Simulation summary

At the DFT (PBE) level, ZrTi2MoSi8 [C222] (-3.6% uniaxial strain along [001]) shows an average volume per atom of 14.3 A^3/atom.
According to DFT (PBE), NiCuAl [Cm] (+1.2% uniaxial strain along [001]) has an average volume per atom of 12.4 A^3/atom.
At the GW (G0W0 from PBE) level, CaHBr [P4/nmm] (+2% biaxial strain in the (001) plane, other dimensions held) shows a calculated E_gap of 6.15 eV.
At the DFT (PBEsol) level, B2AsSb [P-4m2] shows a c33 of 232.4 GPa, a c44 of 121.4 GPa, a Poisson's ratio (Voigt–Reuss–Hill average) of 0.167, an empirically estimated Vickers hardness of 15.60 GPa, a speed of sound (longitudinal, polycrystalline) of 6.673 km s⁻¹ and a polycrystalline transverse sound velocity of 4.218 km s⁻¹.